rhombohedral Ca2Pd3As (R-3m)
functional: GGA-PBEsol
electronic density of states near the Fermi level (within about 0.2 eV): 0.441 states/eV per atom

Ir2Co2PdAl5 (C2/m)
functional: PET-OMat-S (machine-learned potential)
remark: without LO-TO splitting
maximum zone-center phonon frequency (no LO-TO splitting): 355 cm^-1

monoclinic C28H32ZnO9 (C2), at the lattice parameters of C28H32CdO9
functional: HSE06+D3
mean distance to the closest neighbouring atom: 1.142 angstrom
average of the 12 shortest interatomic distances from the Zn site: 2.417 angstrom

rhombohedral lead zirconate (R-3)
functional: HSE
remark: doubtful: it relaxed to a cell whose proportions differ from the given one's by over 8%
computed Eg: 4.03 eV

monoclinic rubidium tetrachloroaurate (C2/c)
functional: r²SCAN
remark: doubtful: the result may have an error that comes from the set-up or the analysis
electron band mass: 6.95 m_e

hexagonal WO3 (P6/mmm), +2% biaxial strain in the (11-20) plane
functional: LDA
computed min. direct gap: 1.229 eV
experimental value: unstrained WO3 (P21/c): smallest direct gap = 3.5 eV (direct optical gap, photoelectrochemical)

Te2Se (R3m), +2.4% biaxial strain in the (0001) plane
functional: r2SCAN+D3(BJ)
volume per atom: 31.6 Å^3/atom

omega-phase titanium, +3.6% shear deformation between [11-20] and [1-100]
functional: r²SCAN
electronic density of states near the Fermi level (within about 0.2 eV): 0.852 states/eV per atom
average vF: 2.193 10⁵ m/s
ΔE vs. the undeformed cell: 4.454 meV atom⁻¹
shear stress τ: 2.285 GPa